Co₅Fe (space group P4/mmm, No. 123) by PBEsol+DMFT -> largest lasting moment of a d shell in the paramagnet 1.621 μB, largest instantaneous moment of a d shell 2.329 μB, mass enhancement of the quasiparticles 2.314
KV₃Sb₅ (potassium vanadium antimonide) (space group P6/mmm, No. 191), gallium-on-antimony substitution (Ga(Sb)) (6-fold site), 1 out of 15 by PBEsol+DMFT -> largest lasting moment of a d shell in the paramagnet 0.306 μB, largest instantaneous moment of a d shell 1.905 μB